First-principles data

Within r2SCAN, Ce2ONCl (P3m1) is found to have an avg. Bader vol. (Ce) of 19.9 Å3, an avg. Bader vol. (O) of 14.3 Å3, an avg. Bader vol. (N) of 17.2 Å3 and an avg. Bader vol. (Cl) of 29.0 Å3.